DFT results

Formula  Space group  Method  E_surf [J/m2]
ordered RbNa2SbSe3.875S0.125(11-1) surface  Cm  r2SCAN meta-GGA  0.26